First-principles data

| Crystal | Symmetry | System | Theory | Remark | Result |
|---|---|---|---|---|---|
| strontium aluminum nitride (Sr3Al2N4) | Pnna | - | r2SCAN meta-GGA | - | bulk modulus 94 GPa |
| Pt-Au-Zn compound Pt2AuZn4 | R-3m | - | r2SCAN meta-GGA | - | formation energy -0.42 eV/atom |
| Rh-Sn compound Rh8Sn | I4/mmm | - | r2SCAN meta-GGA | - | formation energy -0.07 eV/atom |
| strontium niobium oxide (Sr4Nb25O40) | P2/m | - | r2SCAN meta-GGA | - | bulk modulus 186 GPa |
| cesium barium chromium fluoride (CsBa2Cr2F11) | I4/mmm | - | r2SCAN+U | - | calculated least direct gap 4.15 eV |
| Ta-W compound Ta13W3 | Amm2 | - | r2SCAN+rVV10, from the optical spectrum | - | plasma energy of the free electrons 7.43 eV |
| cesium lithium niobium telluride (Cs2LiNbTe4) | Fddd | - | HSE06 hybrid DFT | - | calculated least direct gap 1.78 eV |
| TaBr4Cl | P-1 | - | r2SCAN meta-GGA | - | density 4.50 g/cm³; energy above competing phases 4 meV/atom; cohesive energy 3.59 eV/atom |
| Al2SiTe | Pna21 | (210)-oriented surface | r2SCAN+rVV10 | - | surface energy 0.78 J/m2 |
| CaGaN | P4/nmm | - | r2SCAN meta-GGA | - | resistivity at 300 K of a square wire 8 nm wide in r2SCAN, with any correction for spin-orbit coupling 21.1 μΩ cm; Drude lifetime of the electrons at 300 K in r2SCAN, with any correction for spin-orbit coupling 19.5 fs; phonon-limited resistivity at 77 K by Ziman's formula in r2SCAN, with any correction for spin-orbit coupling 2.31 μΩ cm; plasma energy in r2SCAN, with any correction for spin-orbit coupling 4.22 eV; rise of the phonon-limited resistivity with temperature at 300 K 0.377 % per K; ratio of the highest to the lowest resistivity by direction in r2SCAN, with any correction for spin-orbit coupling 8.90 |
| lithium nickel silicide (LiNi2Si) | Fm-3m | (331)-oriented surface, no spin | r2SCAN meta-GGA | - | work function 3.76 eV |
| holmium tin telluride (Ho3SnTe2) | C2/m | - | optB86b-vdW | - | volume 28.7 Å³/atom |
| LiGdTe2 | P3m1 | - | r2SCAN meta-GGA | - | formation energy -1.50 eV/atom |
| K4SnO4 (potassium orthostannate) | P-1 | - | r2SCAN meta-GGA | - | magnetic moment 0.00 μB/atom |
| Nb-Pd compound NbPd7 | Cmmm | spin-orbit: if heavy | r2SCAN meta-GGA | - | logarithmic mean energy of the phonons that couple in r2SCAN, with any correction for spin-orbit coupling 15.9 meV; product of λ and the phonons' mean square energy in r2SCAN, with any correction for spin-orbit coupling 59 meV² |
| GaAlN2 | P3m1 | - | r2SCAN meta-GGA | - | volume 10.9 Å³/atom |
| Li6Ni9FeO20 | P-1 | - | r2SCAN+U | - | density 4.64 g/cm³; energy above competing phases 58 meV/atom |
| Ge3TeSe2 | P3m1 | - | phonons at Γ and the response to a field (r2SCAN+rVV10) | - | static permittivity, as AMSET was given it 76.5; polar phonon's effective energy 22 meV |
| HfSe2S | P21/m | - | HSE06 hybrid DFT | - | calculated band gap 1.24 eV |
| Ti4ON | Fdd2 | spin-orbit: if heavy | r2SCAN meta-GGA | - | logarithmic mean energy of the phonons that couple in r2SCAN, with any correction for spin-orbit coupling 28.3 meV; London penetration depth without defects in r2SCAN, with any correction for spin-orbit coupling 75 nm; coherence length without defects in r2SCAN, with any correction for spin-orbit coupling 457 nm; product of λ and the phonons' mean square energy in r2SCAN, with any correction for spin-orbit coupling 535 meV² |
| copper magnesium oxide (CuMg3O4) | I4/mcm | - | r2SCAN meta-GGA | - | formation energy -2.40 eV/atom |
| Sr2SbCl | R-3m | - | r2SCAN meta-GGA | - | volume 34.8 Å³/atom |
| Li-Ir-Ga compound Li2IrGa | F-43m | - | the bands' velocities (r2SCAN, with PBEsol's spin-orbit correction) | - | plasma energy in r2SCAN 6.27 eV |
| Mn-Cu-Zn-Ga compound MnCuZnGa | Pmmm | - | Meep, on r2SCAN | - | wire-grid extinction ratio at 193 nm 16.7 dB; wire-grid transmittance at 193 nm 29 % |
| barium yttrium indium selenide (Ba2YInSe5) | Cmc21 | - | r2SCAN+rVV10 | without LO-TO splitting | highest zone-center phonon 250 cm-1 |
| double perovskite Ba2YSbO6 | Fm-3m | - | r2SCAN meta-GGA | - | volume 15.0 Å³/atom |
| Ca6Sn2NF | Fm-3m | - | derived from AMSET without the carriers' screening of phonons (r2SCAN's bands fitted to HSE06's, with spin-orbit coupling), and from the phonons' Boltzmann equation (r2SCAN) | - | peak figure of merit with electrons at 600 K for the lattice scaled from 300 K 0.385 |
| Fe-Ni compound Fe4Ni3 | P-1 | - | r2SCAN+DMFT at 600 K with a fixed double counting, paramagnetic, with an assumed rate for phonons | - | resistivity at 600 K by DMFT 76 μΩ cm; Seebeck coefficient at 600 K by DMFT -0.2 μV/K |
| cubic lutetium digermanate | - | - | r2SCAN meta-GGA | - | lattice thermal conductivity along a at 300 K by the Boltzmann equation in r2SCAN 4.42 W/(m K); lattice thermal conductivity along b at 300 K by the Boltzmann equation in r2SCAN 4.42 W/(m K); lattice thermal conductivity along c at 300 K by the Boltzmann equation in r2SCAN 4.42 W/(m K); free path beyond which half of the heat is carried at 300 K by the Boltzmann equation in r2SCAN 40.8 nm; mean lattice thermal conductivity with one isotope of each element at 300 K by the Boltzmann equation in r2SCAN 4.44 W/(m K); share of the heat-carrying phonons' scattering that is by four-phonon collisions at 300 K by the Boltzmann equation in r2SCAN 14.7 % |
| CaCu3Mn2Ru2O12 | C2/m | - | r2SCAN meta-GGA | - | density 6.22 g/cm³; energy above competing phases 24 meV/atom; cohesive energy 4.88 eV/atom; states at Fermi level 0.24 per eV per atom |
| hafnium tantalum selenide (HfTaSe) | P4/nmm | - | vdW-DF-cx | - | magnetic moment 0.00 μB/atom |
| Sr5Mn5O13 | P4/m | - | r2SCAN+U | - | density 5.40 g/cm³; energy above competing phases 4 meV/atom |